* Ti4SiGeW2C8 (Cm, #8): r²SCAN ΔHf 0.0 eV/atom
* (010)-oriented Cs2Sb surface (Pnma, #62), 9.5 Å slab: r²SCAN (remark: doubtful: the result may have an error that comes from the set-up or the analysis) EA 1.6 eV
* Zr2TiS4Se2 (Cm): r2SCAN+D3(BJ) directionally averaged hole effective mass (harmonic mean) 0.303 mₑ
* (10-11)-oriented TaNi2P2 surface (P-3m1, #164), 13.8 Å slab: r²SCAN surface energy γ 1.1 J/m²
* NbVW2 (F-43m, #216): optB88-vdW average DOS within approximately ±0.4 eV of the Fermi level 0.855 states/eV per atom
* Be3Mn4Si3O12Se (P-43n, #218): HSE06 (remark: not the ground state) mass density 3.438 g/cm³, average nearest-neighbor distance ⟨dNN⟩ 1.747 Å, unit-cell parameter a 8.347 Å, avg. distance from Se to its 4 NNs 2.571 Å
* Hg6SSe5 (P1, #1), Se-site Br (site 5 of 5), 1 of 10 replaced: vdW-DF-cx computed HOMO-LUMO gap 0.000 eV
* CoAuCu4Sn6 (C2/m, #12): PBEsol (remark: without LO-TO splitting) highest optical phonon frequency at Γ 256 cm⁻¹
* (110)-oriented ZrCu2Zn surface (Fm-3m, #225), 6.5 Å slab: r2SCAN+D3(BJ) WF 4.0 eV
* Pd5SnP (P4/mmm, #123), Sn-site In, 1 of 4 replaced: LDA average DOS within approximately ±0.4 eV of the Fermi level 0.363 states/eV per atom
* SrRhSn (P4/nmm), (100) surface, 13.4 Å film: MS-PBEl (remark: doubtful: it includes the strain energy of another functional's geometry) surface energy γ 0.7 J/m²
* UAu2Sn (R-3m, #166), Sn-site Pb, 1 of 8 replaced: LDA average DOS within approximately ±0.4 eV of the Fermi level 1.899 states/eV per atom, M_tot per cell 0.000 μ_B, largest local magnetic moment (spin contribution) 1.956 μ_B